compound, case, theory, remark, stable charge state with the Fermi level at the VBM of orthorhombic Hf0.5Zr0.5O2 [e], preferred charge state with EF at the bottom of the conduction band of orthorhombic Hf0.5Zr0.5O2 [e]
O vacancy in the interfacial region of orthorhombic Hf0.5Zr0.5O2(100) on amorphous SiO2, "1.8 Å into the orthorhombic Hf0.5Zr0.5O2 from interface 2, at a site bonded to 1 Hf + 2 Zr", TASK, one site in one model; shallow levels aren't counted, 2, -2